First-principles data

Task: estimate the scalar-relativistic CCSD(T) result for the Fe + Br system (two neutral atoms in free space) (lowest state found, referenced to the free atoms) (remark: not checked against measurements).
Answer: interatomic potential at 0.4 Å 2845.2 eV, interatomic potential at 0.45 Å 2003.6 eV, interatomic potential at 0.5 Å 1461.3 eV, interatomic potential at 0.6 Å 827.9 eV, interatomic potential at 0.7 Å 487.0 eV and interatomic potential at 0.8 Å 291.1 eV

Task: estimate the optB88-vdW//r²SCAN+rVV10 result for (cyclopentadienyl)tris(dimethylamido)hafnium adsorbed on a full inhibitor layer of aniline (bound by aniline → C6H6N* + ½ H2; 1.9 per nm²), less one molecule per cell, on clean (0001) facet of Ru (1.57 nm² supercell) (remark: not checked against measurements).
Answer: molecular adsorption energy, E(surface + molecule) − E(surface) − E(molecule) -1.83 eV

Task: estimate the HSE06-D3//r²SCAN+rVV10 result for adsorbed CF2 on the Si0.5Ge0.5(100)-2×1 surface with singly H-terminated dimers (one H per dimer atom) (coverage 0.82 per nm², reacted: its C on 1 Ge and 1 Si, inserted into a surface bond, and in the surface 1 Ge-Si bond opened) (remark: not checked against measurements; one random arrangement of the alloy; other products may be lower).
Answer: E_ads for reactive adsorption from the gas phase (negative if exothermic) -2.25 eV

Q: What does rev-vdW-DF2 give for the reaction Ti(CH3)Cl3* + SiH3* → Ti(CH3)Cl2* + SiH3Cl* on the Si-terminated C54-TiSi2(111) surface (remark: this method missed its lab check)?
A: The E_a relative to separately adsorbed reactants is 1.10 eV.